Simulation summary

With transition-state theory on r2SCAN+rVV10, we obtain for the reaction [C5H15NSi]* + HfCl4 → [C5H15NSi]·HfCl4 at a full inhibitor layer of (dimethylamino)trimethylsilane (bound by SiMe3(NMe2) → SiMe3(NMe2)*; 0.9 per nm²) on F-terminated amorphous Al₂O₃ (7.2 F nm⁻²) (in-plane cell area 1.11 nm², pressure of the gas 10 Pa) (remark: not checked against measurements; one patch of a glass that a learned potential made; the slab has a lower form; with estimated vibrations) a common logarithm of the net per-site reaction rate in s⁻¹ at 150 °C, competition from other reactions ignored of -18.1, a common logarithm of the net per-site reaction rate in s⁻¹ at 250 °C, competition from other reactions ignored of -12.7 and a common logarithm of the net per-site reaction rate in s⁻¹ at 350 °C, competition from other reactions ignored of -10.6.
Calculations on the reaction O-[C3H9Si]* + ZnEt2 → O-ZnEt* + [C3H9Si]Et (ZnEt2 = diethylzinc) at a full inhibitor layer of (dimethylamino)trimethylsilane (bound by SiMe3(NMe2) + H* → SiC3H9* + C2H7N; 2.5 per nm²) on amorphous HfO₂ surface with an OH density of 6.7 nm⁻² (in-plane cell area 1.19 nm², pressure of the gas 10 Pa) with transition-state theory on optB88-vdW//r2SCAN+rVV10 (remark: not checked against measurements; one patch of a glass that a learned potential made; with estimated vibrations) yield a common logarithm of the net per-site reaction rate in s⁻¹ at 150 °C, competition from other reactions ignored of -21.3, a common logarithm of the net per-site reaction rate in s⁻¹ at 250 °C, competition from other reactions ignored of -17.6 and a common logarithm of the net per-site reaction rate in s⁻¹ at 350 °C, competition from other reactions ignored of -15.1.
Calculations on the reaction Hf(NEtMe)4 → Hf(NEtMe)3* + NEtMe* (Hf(NEtMe)4 = tetrakis(ethylmethylamido)hafnium) on bare (0001) face of cobalt (in-plane cell area 1.47 nm², pressure of the gas 10 Pa) with transition-state theory on r2SCAN+rVV10 (remark: this method missed its lab check on sticking probabilities; crowded by its periodic images; from a constrained structure, not a true saddle; with estimated vibrations) yield a common logarithm of the net per-site reaction rate in s⁻¹ at 150 °C, competition from other reactions ignored of 4.1, a common logarithm of the net per-site reaction rate in s⁻¹ at 250 °C, competition from other reactions ignored of 4.1, a common logarithm of the net per-site reaction rate in s⁻¹ at 350 °C, competition from other reactions ignored of 4.0 and a common logarithm of the net per-site reaction rate in s⁻¹ at 450 °C, competition from other reactions ignored of 3.6.
With transition-state theory on optB88-vdW//r2SCAN+rVV10, we obtain for the reaction [C6H6N]* + HfCp2Me2 → Me* + [C6H6N]Hf(C5H5)2Me* (HfCp2Me2 = bis(cyclopentadienyl)dimethylhafnium) at a full inhibitor layer of aniline (bound by aniline → C6H6N* + ½ H2; 2.7 per nm²) on bare (110) face of tungsten (in-plane cell area 1.48 nm², pressure of the gas 10 Pa) (remark: not checked against measurements; from a constrained structure, not a true saddle; its electronic state is in doubt; the product can fall back, so it assumes a further step that takes 1 s; with estimated vibrations) a common logarithm of the net per-site reaction rate in s⁻¹ at 150 °C, competition from other reactions ignored of -2.3, a common logarithm of the net per-site reaction rate in s⁻¹ at 250 °C, competition from other reactions ignored of -5.1 and a common logarithm of the net per-site reaction rate in s⁻¹ at 350 °C, competition from other reactions ignored of -7.0.
With transition-state theory on ωB97M-V//r2SCAN+rVV10, we obtain for the reaction Co(C5H5)* + H2 → CoH(C5H5)* + H* (with that H on an atom that held the fragment) on methylated amorphous SiO2 (a model of SiOCH), with 2.8 Si-CH3 and 1.4 OH per nm², carrying the product of O-H* + CoCp2 → O-Co(C5H5)* + CpH (in-plane cell area 1.45 nm², pressure of the gas 10 Pa) (remark: not checked against measurements; a spin crossing wasn't calculated; one patch of a glass that a learned potential made; the precursor's own reaction is doubtful; the product can fall back, so it assumes a further step that takes 1 s; the slab may have a lower form; with estimated vibrations) a common logarithm of the net per-site reaction rate in s⁻¹ at 150 °C, competition from other reactions ignored of -19.4, a common logarithm of the net per-site reaction rate in s⁻¹ at 250 °C, competition from other reactions ignored of -18.0, a common logarithm of the net per-site reaction rate in s⁻¹ at 350 °C, competition from other reactions ignored of -17.0 and a common logarithm of the net per-site reaction rate in s⁻¹ at 450 °C, competition from other reactions ignored of -16.3.
Calculations on the reaction Ru(tmm)(CO)3 → Ru(tmm)(CO)2* + CO* (Ru(tmm)(CO)3 = tricarbonyl(trimethylenemethane)ruthenium) at a full inhibitor layer of imidazole (bound by imidazole → C3H3N2* + ½ H2; 4.4 per nm²), less one molecule per cell, on bare (0001) face of ruthenium (in-plane cell area 1.57 nm², pressure of the gas 10 Pa) with transition-state theory on r2SCAN+rVV10 (remark: not checked against measurements; from a constrained structure, not a true saddle; the inhibitors move aside, over an unknown barrier; the product can fall back, so it assumes a further step that takes 1 s; the top may be a constrained point on the way into the layer; with estimated vibrations) yield a common logarithm of the net per-site reaction rate in s⁻¹ at 150 °C, competition from other reactions ignored of -7.4, a common logarithm of the net per-site reaction rate in s⁻¹ at 250 °C, competition from other reactions ignored of -8.6 and a common logarithm of the net per-site reaction rate in s⁻¹ at 350 °C, competition from other reactions ignored of -9.5.
Calculations on the reaction Ru(EtCp)2 → C14H17Ru* + H* (by C-H scission; Ru(EtCp)2 = bis(ethylcyclopentadienyl)ruthenium) at a full inhibitor layer of butylsilane (bound by SiH3(nBu) → SiC4H11* + ½ H2; 6.1 per nm²) on bare (111) face of copper (in-plane cell area 1.48 nm², pressure of the gas 10 Pa) with transition-state theory on r2SCAN+rVV10 (remark: not checked against measurements; a surface atom is drawn up, over an unknown barrier; from a constrained structure, not a true saddle; the final products' energy is unknown; with estimated vibrations) yield a common logarithm of the net per-site reaction rate in s⁻¹ at 150 °C, competition from other reactions ignored of -56.4, a common logarithm of the net per-site reaction rate in s⁻¹ at 250 °C, competition from other reactions ignored of -45.8 and a common logarithm of the net per-site reaction rate in s⁻¹ at 350 °C, competition from other reactions ignored of -38.5.
Calculations on the reaction Mo(NtBu)2(NMe2)* + H2 → MoH(NtBu)(NHtBu)(NMe2)* on hydroxylated monoclinic ZrO2(-111), with 4.5 bridging OH per nm², carrying the product of O-H* + Mo(NtBu)2(NMe2)2 → O-Mo(NtBu)2(NMe2)* + HNMe2 (in-plane cell area 1.33 nm², pressure of the gas 10 Pa) with transition-state theory on optB88-vdW//r2SCAN+rVV10 (remark: not checked against measurements; the product can fall back, so it assumes a further step that takes 1 s; with estimated vibrations) yield a common logarithm of the net per-site reaction rate in s⁻¹ at 150 °C, competition from other reactions ignored of -18.1, a common logarithm of the net per-site reaction rate in s⁻¹ at 250 °C, competition from other reactions ignored of -15.7, a common logarithm of the net per-site reaction rate in s⁻¹ at 350 °C, competition from other reactions ignored of -15.1 and a common logarithm of the net per-site reaction rate in s⁻¹ at 450 °C, competition from other reactions ignored of -14.6.
Calculations on the reaction [C2H5S]* + Ru(EtCp)2 → EtCp* + [C2H5S]Ru(EtCp) (Ru(EtCp)2 = bis(ethylcyclopentadienyl)ruthenium) at a full inhibitor layer of diethyl disulfide (bound by Et2S2 → 2 C2H5S*; 2.8 per nm²), less one molecule per cell, on pristine TiN(100) (in-plane cell area 1.78 nm², pressure of the gas 10 Pa) with transition-state theory on optB88-vdW//r2SCAN+rVV10 (remark: not checked against measurements; from a constrained structure, not a true saddle; the constraint may raise the top; with estimated vibrations) yield a common logarithm of the net per-site reaction rate in s⁻¹ at 150 °C, competition from other reactions ignored of -20.3, a common logarithm of the net per-site reaction rate in s⁻¹ at 250 °C, competition from other reactions ignored of -16.4 and a common logarithm of the net per-site reaction rate in s⁻¹ at 350 °C, competition from other reactions ignored of -13.8.
With transition-state theory on rev-vdW-DF2//r2SCAN+rVV10, we obtain for the reaction WCl5 → WCl4* + Cl* on bare (110) face of molybdenum (in-plane cell area 1.12 nm², pressure of the gas 10 Pa) (remark: this method missed its lab check on sticking probabilities; a lower path may exist; a structure isn't fully relaxed; with estimated vibrations) a common logarithm of the net per-site reaction rate in s⁻¹ at 150 °C, competition from other reactions ignored of 4.1, a common logarithm of the net per-site reaction rate in s⁻¹ at 250 °C, competition from other reactions ignored of 4.1, a common logarithm of the net per-site reaction rate in s⁻¹ at 350 °C, competition from other reactions ignored of 4.0 and a common logarithm of the net per-site reaction rate in s⁻¹ at 450 °C, competition from other reactions ignored of 4.0.
With transition-state theory on ωB97M-V//r2SCAN+rVV10, we obtain for the reaction Ru(dmbd)(CO)3 → Ru(dmbd)(CO)2* + CO (Ru(dmbd)(CO)3 = tricarbonyl(2,3-dimethylbutadiene)ruthenium) on (OH + H)/Si(100)-(2×1) (1 OH and 1 H per dimer, all OH on the same side of the row) (in-plane cell area 1.18 nm², pressure of the gas 10 Pa) (remark: r2SCAN+rVV10 missed its lab check on sticking probabilities; with estimated vibrations) a common logarithm of the net per-site reaction rate in s⁻¹ at 150 °C, competition from other reactions ignored of -12.6, a common logarithm of the net per-site reaction rate in s⁻¹ at 250 °C, competition from other reactions ignored of -10.4, a common logarithm of the net per-site reaction rate in s⁻¹ at 350 °C, competition from other reactions ignored of -8.9 and a common logarithm of the net per-site reaction rate in s⁻¹ at 450 °C, competition from other reactions ignored of -7.8.
With transition-state theory on HSE06-D3(BJ)//r2SCAN+rVV10, we obtain for the reaction O-H* + Si(nPr)(OMe)3 → O-Si(nPr)(OMe)2* + MeOH (Si(nPr)(OMe)3 = trimethoxy(propyl)silane) on amorphous WO3 with 4.1 OH per nm² (a model of tungsten's native oxide) (1.46 nm² cell, gas at 10 Pa) (remark: r2SCAN+rVV10 missed its lab check on sticking probabilities; a higher saddle may lie on the way; an approximate top, which may be no true saddle; one patch of a glass that a learned potential made; with estimated vibrations) a common logarithm of the net per-site reaction rate in s⁻¹ at 150 °C, competition from other reactions ignored of 0.3, a common logarithm of the net per-site reaction rate in s⁻¹ at 250 °C, competition from other reactions ignored of -0.7, a common logarithm of the net per-site reaction rate in s⁻¹ at 350 °C, competition from other reactions ignored of -1.3 and a common logarithm of the net per-site reaction rate in s⁻¹ at 450 °C, competition from other reactions ignored of -1.7.
With transition-state theory on rev-vdW-DF2//r2SCAN+rVV10, we obtain for the reaction N-H* + Hf(NMe2)4 → N-Hf(NMe2)3* + HNMe2 (Hf(NMe2)4 = tetrakis(dimethylamido)hafnium) at a full inhibitor layer of pinacolborane (bound by HBpin + H* → BC6H12O2* + H2; 1.7 per nm²) on a-Si₃N₄ surface bearing 4.3 NH₂ groups and 4.3 NH groups per nm² (in-plane cell area 1.16 nm², pressure of the gas 10 Pa) (remark: not checked against measurements; its edge-sharing tetrahedra may be unusually reactive; one patch of a glass that a learned potential made; the slab has a lower form; with estimated vibrations) a common logarithm of the net per-site reaction rate in s⁻¹ at 150 °C, competition from other reactions ignored of -19.5, a common logarithm of the net per-site reaction rate in s⁻¹ at 250 °C, competition from other reactions ignored of -17.4 and a common logarithm of the net per-site reaction rate in s⁻¹ at 350 °C, competition from other reactions ignored of -15.9.
With transition-state theory on optB88-vdW//r2SCAN+rVV10, we obtain for the reaction MoO2Cl2 → MoO2Cl* + Cl* at a full inhibitor layer of (dimethylamino)trimethylsilane (bound by SiMe3(NMe2) → SiC5H14N* + H*; 2.7 per nm²), less one molecule per cell, on clean CoSi₂(111) surface with Si-Co-Si trilayer termination (in-plane cell area 1.10 nm², pressure of the gas 10 Pa) (remark: not checked against measurements; from a constrained structure, not a true saddle; the product can fall back, so it assumes a further step that takes 1 s; with estimated vibrations) a common logarithm of the net per-site reaction rate in s⁻¹ at 250 °C, competition from other reactions ignored of 3.6, a common logarithm of the net per-site reaction rate in s⁻¹ at 400 °C, competition from other reactions ignored of 3.0 and a common logarithm of the net per-site reaction rate in s⁻¹ at 550 °C, competition from other reactions ignored of 1.3.
With transition-state theory on HSE06-D3(BJ)//r2SCAN+rVV10, we obtain for the reaction Mo(NMe2)3* + H2 → MoH(NMe2)2* + HNMe2 on amorphous TiO2 with 4.1 OH per nm², carrying the product of O-H* + Mo(NMe2)4 → O-Mo(NMe2)3* + HNMe2 (1.46 nm² cell, gas at 10 Pa) (remark: not checked against measurements; a lower path may exist; its electronic state is in doubt; one patch of a glass that a learned potential made; the precursor's own reaction is doubtful; the product can fall back, so it assumes a further step that takes 1 s) a common logarithm of the net per-site reaction rate in s⁻¹ at 150 °C, competition from other reactions ignored of -10.0, a common logarithm of the net per-site reaction rate in s⁻¹ at 250 °C, competition from other reactions ignored of -6.9, a common logarithm of the net per-site reaction rate in s⁻¹ at 350 °C, competition from other reactions ignored of -4.8 and a common logarithm of the net per-site reaction rate in s⁻¹ at 450 °C, competition from other reactions ignored of -3.3.
With transition-state theory on r2SCAN+rVV10, we obtain for the reaction Hf(MeCp)2Me2 → C14H19Hf* + H* (by C-H scission; Hf(MeCp)2Me2 = dimethylbis(methylcyclopentadienyl)hafnium) on clean TiSi₂(001) with the C54 structure (in-plane cell area 1.57 nm², pressure of the gas 10 Pa) (remark: this method missed its lab check on sticking probabilities; assumes that the H is carried off; includes a rearrangement of the surface; other bonds change too; the slab has a lower form) a common logarithm of the net per-site reaction rate in s⁻¹ at 150 °C, competition from other reactions ignored of 2.4, a common logarithm of the net per-site reaction rate in s⁻¹ at 250 °C, competition from other reactions ignored of 3.8, a common logarithm of the net per-site reaction rate in s⁻¹ at 350 °C, competition from other reactions ignored of 3.9 and a common logarithm of the net per-site reaction rate in s⁻¹ at 450 °C, competition from other reactions ignored of 3.4.
With transition-state theory on rev-vdW-DF2//r2SCAN+rVV10, we obtain for the reaction Mo(CO)6 → Mo(CO)5* + CO on θ-TaN(0001) with a complete NH layer occupying the sites of the next N layer (in-plane cell area 0.89 nm², pressure of the gas 10 Pa) (remark: this method missed its lab check on sticking probabilities; a product has no bond to the surface, and might desorb; a structure isn't fully relaxed; its electronic state is in doubt) a common logarithm of the net per-site reaction rate in s⁻¹ at 150 °C, competition from other reactions ignored of -11.5, a common logarithm of the net per-site reaction rate in s⁻¹ at 250 °C, competition from other reactions ignored of -9.0, a common logarithm of the net per-site reaction rate in s⁻¹ at 350 °C, competition from other reactions ignored of -7.4 and a common logarithm of the net per-site reaction rate in s⁻¹ at 450 °C, competition from other reactions ignored of -6.1.
Calculations on the reaction Si-H* + Hf(OtBu)4 → Si-OtBu* + HfH(OtBu)3 (Hf(OtBu)4 = tetrakis(tert-butoxo)hafnium) on H-terminated 4H-SiC(0001) (one H per surface Si atom) (in-plane cell area 1.56 nm², pressure of the gas 10 Pa) with transition-state theory on HSE06-D3(BJ)//r2SCAN+rVV10 (remark: r2SCAN+rVV10 missed its lab check on sticking probabilities; a lower path may exist; on the hexagonally stacked one of this polytype's two terraces; with estimated vibrations) yield a common logarithm of the net per-site reaction rate in s⁻¹ at 150 °C, competition from other reactions ignored of -30.9, a common logarithm of the net per-site reaction rate in s⁻¹ at 250 °C, competition from other reactions ignored of -26.2, a common logarithm of the net per-site reaction rate in s⁻¹ at 350 °C, competition from other reactions ignored of -23.0 and a common logarithm of the net per-site reaction rate in s⁻¹ at 450 °C, competition from other reactions ignored of -20.7.
With transition-state theory on r2SCAN+rVV10, we obtain for the reaction Mo(PhEt)2 → Mo(PhEt)* + PhEt (Mo(PhEt)2 = bis(ethylbenzene)molybdenum) on amorphous MoO₃ surface bearing 4.1 OH groups per square nanometer, a model of the native oxide on Mo metal (in-plane cell area 1.46 nm², pressure of the gas 10 Pa) (remark: this method missed its lab check on sticking probabilities; a lower path may exist; an upper limit; from a constrained structure, not a true saddle; one patch of a glass that a learned potential made; the final products' energy is unknown; the product isn't quite the equation's; with estimated vibrations) a common logarithm of the net per-site reaction rate in s⁻¹ at 150 °C, competition from other reactions ignored of -0.5, a common logarithm of the net per-site reaction rate in s⁻¹ at 250 °C, competition from other reactions ignored of 2.0, a common logarithm of the net per-site reaction rate in s⁻¹ at 350 °C, competition from other reactions ignored of 3.6 and a common logarithm of the net per-site reaction rate in s⁻¹ at 450 °C, competition from other reactions ignored of 4.0.
Calculations on the reaction C6H11O* + H* → C6H12O at a full inhibitor layer of 3-hexyne (bound by hexyne + H* → C6H11*; 2.8 per nm²) on wurtzite CoO(0001) with 5.7 bridging OH per nm² (a model of cobalt's native oxide) (1.40 nm² cell) with transition-state theory on optB88-vdW//r2SCAN+rVV10 (remark: r2SCAN+rVV10 missed its lab check on layers' densities and losses; the saddle may be that of another motion; this method nearly closes the oxide's gap) yield a common logarithm of the net per-site reaction rate in s⁻¹ at 150 °C, competition from other reactions ignored of -6.9, a common logarithm of the net per-site reaction rate in s⁻¹ at 250 °C, competition from other reactions ignored of -1.9, a common logarithm of the net per-site reaction rate in s⁻¹ at 350 °C, competition from other reactions ignored of 1.1 and a common logarithm of the net per-site reaction rate in s⁻¹ at 450 °C, competition from other reactions ignored of 3.0.